Simulation summary

compound, space group, theory, formation energy [eV/atom], experiment
Rb2K2Ge8Si, I4mm, r²SCANh, -0.1, -
SrAlSiN3, Cc, r²SCAN, -1.5, -
ScTi3V4W4B8C4, Pmm2, r²SCAN, -0.7, -
ZrNbGa2Al4 intermetallic, P4mm, r²SCAN, -0.5, -
hafnium tantalum nitride (Hf2Ta4N3), P4_2/mnm, r²SCAN, -1.0, -
Ca2PbTiO6, P21/c, r²SCAN, -2.7, -
sodium yttrium carbide (NaYC3), Pmmn, r²SCAN, -0.1, -
hafnium iridium antimonide (Hf6IrSb2), P-62m, r²SCAN, -0.7, -
Mn3Fe2CoNi3, P4mm, r²SCAN, -0.2, -
MgHf2Ti2Hg4B4, P-3m1, PBEsol, -0.6, -
orthorhombic perovskite strontium hafnate, Pnma, r²SCAN, -3.7, "formation enthalpy = -426.26 kcal/mol, or -3.6969 eV/atom (298 K)"
LuBO3, P63/m, r²SCAN, -3.2, -